Al$_{2}$Ca$_{5}$Sb$_{6}$ (Pbam), (041) face by r2SCAN (remark: on (041), C next to Ca, H to Sb) -> energy of CH4's fragments side by side in r2SCAN 1.11 eV
Ba2PtIn3 (Cm), (20-1) surface by r2SCAN (remark: on the first side of (20−1), C next to Ba and In, H to Pt) -> energy of CH4's fragments side by side in r2SCAN 0.11 eV
NbCoB3 (Cmcm), (010) surface by r2SCAN (remark: on (010), C next to Co, H to B and Co) -> energy of CH4's fragments side by side in r2SCAN 0.51 eV
Co$_{2}$Fe$_{5}$ (R$\bar{3}$m), (11$\bar{2}$0) face by r2SCAN (remark: on (11−20), next to Co and Fe) -> energy of CH4's fragments side by side in r2SCAN -0.41 eV